Simulation summary

HSE06 predicts that MnBaSi2O6 (P21) has a HSE06 band gap of 4.32 eV.

HSE06 gives NiCuTl2Cl6 (P4/mmm) a HSE06 band gap of 1.11 eV.

HSE06 gives NiK4O4 (P42/nmc) a HSE06 band gap of 1.92 eV.

HSE06 gives YBr (P4/nmm) a HSE06 band gap of 0.63 eV.

HSE06 gives RuBaNa2O5 (I4/mcm) a HSE06 band gap of 0.44 eV.

HSE06 gives Fe3CuS5 (P1) a HSE06 band gap of 1.71 eV.

HSE06 predicts that Na2WTcO6 (P21/c) has a HSE06 band gap of 1.18 eV.

HSE06 predicts that OsPb2CaO6 (P21/c) has a HSE06 band gap of 0.27 eV.

HSE06 predicts that Fe6Na7O13 (R-3) has a HSE06 band gap of 2.02 eV.

HSE06 gives FeCuRb2Cl6 (Fm-3m) a HSE06 band gap of 1.67 eV.